DFT results

| crystal | functional | remark | ΔE_diss(0 K) [eV] |
|---|---|---|---|
| gas-phase dissociation InMe(NH2) → In(NH2) + CH3 | CCSD(T)//ωB97X-D3(BJ) | not checked against measurements | 0.73 |